Simulation summary

| Crystal | Symmetry | System | Method | Mean distance to the closest neighbouring atom [Å] | Slab thickness between the outermost nuclei [Å] | Shortest interatomic distance [Å] |
|---|---|---|---|---|---|---|
| (100)-oriented tetragonal Y$_{4}$BiTe$_{3}$ surface | I4/mmm | 6.1 Å film | r2SCAN | 3.088 | 3.962 | 3.068 |